DFT results

At the r2SCAN+rVV10 level, C12H23PSe (P-1) shows a nearest-neighbour bond length d(C–H) of 1.09 Å, a nearest-neighbour bond length d(C–P) of 1.82 Å and a nearest-neighbour bond length d(P–Se) of 2.13 Å.

At the r2SCAN level, Li4MgPt2Zn (P-4m2) shows a number of electrons in occupied 5d states per Pt atom of 9.5, a band center ε_5d − EF of occupied Pt states of -3.00 eV, a number of electrons in occupied 3d states per Zn atom of 10 and a band center ε_3d − EF of occupied Zn states of -7.20 eV.

At the r2SCAN level, CrPd2 (Pnma) shows a nearest-neighbour bond length d(Cr–Pd) of 2.68 Å.

According to r2SCAN shifted to the HSE06 gap, K3Mo2O8Rb (P-3m1) has a photon energy at which the direct absorption coefficient reaches 1 μm⁻¹ of 6.08 eV, a calculated absorption onset energy minus bandgap of 0.05 eV, a photon energy at which the direct absorption coefficient reaches 10 μm⁻¹ of 6.14 eV, an absorption coefficient at 589 nm from direct transitions of 0.00 per μm and a η_max of an ideal 0.5 μm thick solar cell (direct transitions only) of 0.0 %.